NiPdAuZn (F-43m) was studied in DFT (r2SCAN), where its average Ni Bader charge equals 0.25 e, its average Pd Bader charge equals -0.30 e, its average Au Bader charge equals -0.55 e and its average Zn Bader charge equals 0.60 e.
SrAgSn₄ (No. 11) was studied in DFT (r2SCAN), where its average Sr Bader charge equals 1.38 e, its average Ag Bader charge equals -0.44 e and its average Sn Bader charge equals -0.23 e.
BaPdZn (No. 194) was studied in DFT (r2SCAN), where its average Ba Bader charge equals 1.23 e, its average Pd Bader charge equals -1.09 e and its average Zn Bader charge equals -0.14 e.
Within DFT (r2SCAN), Li₃SrCuN₂ (No. 109) is found to have an average Li Bader charge of 0.85 e, an average Sr Bader charge of 1.39 e, an average Cu Bader charge of 0.13 e and an average N Bader charge of -2.03 e.
Co₄InO₈ (No. 8) was studied in r2SCAN+U, where its average Co Bader charge equals 1.54 e, its average In Bader charge equals 1.96 e and its average O Bader charge equals -1.01 e.
HfVPt₆ (No. 123) was studied in DFT (r2SCAN), where its average Hf Bader charge equals 2.00 e, its average V Bader charge equals 1.41 e and its average Pt Bader charge equals -0.57 e.
Within DFT (r2SCAN), Sr₅Pd₂Au₂ (No. 64) is found to have an average Sr Bader charge of 1.29 e, an average Pd Bader charge of -1.64 e and an average Au Bader charge of -1.59 e.
Within r2SCAN+rVV10, MgGa₂I₈ (No. 12) is found to have an average Mg Bader charge of 1.67 e, an average Ga Bader charge of 1.05 e and an average I Bader charge of -0.47 e.